DFT results

ScSe₂ (#2), 2D form, layer number N = 1 | vdW-DF3-opt2 | E_vac − E_CBM 4.58 eV
β-PbO₂ (#136), Si incorporated on the Pb sublattice, 1-in-8 replacement | PBEsol | theoretical ε(lowest unoccupied) − ε(highest occupied) 0.000 eV
SrMgZnGa₂ (#119), Al incorporated on the Ga sublattice, 10% Al-doped | TASK | DOS near E_F (about ±0.4 eV) 0.364 states/eV per atom
TiPt₂Cu(110) surface (#123), thickness t = 4.6 Å | TM | DOS near E_F (about ±0.2 eV) 0.421 states/eV per atom
Fe₄Pt₅Ni₄ (#2), neutral antisite Ni on the Pt sublattice (next to 4 Fe and 8 Pt), cell size N_atoms = 26 | r2SCAN+rVV10 | DOS near E_F (about ±0.4 eV) 0.663 states/eV per atom | spin polarisation near the Fermi level -57.78 % | net spin magnetic moment per cell 36.11 μ_B | maximum spin magnetic moment on a single atom 3.348 μ_B
YNi2Al3 (P6/mmm), Ga substituting for Al (site 1 of 2), 1 in 18 | PBEsol | DOS near E_F (about ±0.4 eV) 0.462 states/eV per atom
Fe2Co5Si (Pbam), neutral Co-on-Si antisite, 32-atom cell | LDA | DOS near E_F (about ±0.4 eV) 1.012 states/eV per atom | spin polarisation near the Fermi level -34.36 % | net spin magnetic moment per cell 47.55 μ_B | maximum spin magnetic moment on a single atom 2.505 μ_B
K2AgVS4 (Fddd), (010) surface, 16.1 Å film | HISS | theoretical band gap E_g 2.12 eV
UCoGa₅ (#123), neutral antisite U on the Co sublattice, 28-site supercell, all Δμ = 0 relative to the elemental phases | PET-OMat-S (machine-learned potential) | E_f 4.55 eV
CsGeBiBr₆(11-20) surface (#149), thickness t = 14.5 Å | WC (remark: doubtful: it includes the strain energy of another functional's geometry) | γ_surf 0.17 J/m²
Hf2PtGa2 (C2/m), (001) surface, 8.6 Å film | HISS+SOC | theoretical band gap E_g 0.00 eV
Na₂Li₂NpO₅ (#8) | MACE-MPA-0 (machine-learned potential) | transverse elastic wave velocity in the polycrystal 2.559 km/s | θ_D from elastic constants 368.0 K
Hf2TaNbC4 (I4/mmm), Si substituting for C (next to 4 Hf, 1 Nb and 1 Ta), 1 in 16 | MACE-MPA-0 (machine-learned potential) | ΔE_sub 3.63 eV
IrCo₃Te₈ (#12), 2D form, layer number N = 1 | r2SCAN+rVV10 | avg. NN distance r_NN 2.553 Å | thickness between the outermost atoms 2.981 Å | unit cell dimension a 7.275 Å
PtNi8 (I4/mmm), (110) surface, 10.6 Å film | r²SCAN | magnetic moment per atom 0.73 μB/atom
L10 VRh(110) surface, thickness t = 21.0 Å | WC | DOS near E_F (about ±0.2 eV) 1.114 states/eV per atom
SbSeCl (#166), 2D form, 3 layers thick | HSE06+D3 | theoretical min. direct gap 1.530 eV | hole eff. mass (directional harmonic avg.) 5.170 m₀
TaMnRuGa(110) surface (#216), thickness t = 6.4 Å | HSE06 (remark: doubtful) | work function φ 4.66 eV
La2Rh3GaSi4 (P-4m2), neutral Si vacancy (site 2 of 3), 30-atom cell | HSE06 | DOS near E_F (about ±0.4 eV) 0.414 states/eV per atom
Ca₃AuIn₃Ge₂ (#189) | PET-OMat-S (machine-learned potential) | cell volume per atom 24.3 Å³/atom
RhPt2Ga2 (P-3m1), (10-10) surface, 10.7 Å film | LDA | DOS near E_F (about ±0.2 eV) 0.307 states/eV per atom
Ca₃Pt₂In₃ (#189) | HSE06 | DOS near E_F (about ±0.2 eV) 0.460 states/eV per atom
BaAuAl6 (P4/mmm), neutral Al vacancy (5-fold site), 32-atom cell | r²SCAN | average outward displacement of the defect's nearest neighbors -0.051 Å | largest displacement of a host atom 0.088 Å
Ru₄RhAl₅(101) surface (#83), thickness t = 10.8 Å | r²SCAN | avg. NN distance r_NN 2.505 Å | film thickness measured between the outermost atomic centers 9.974 Å | shortest interatomic contact 2.431 Å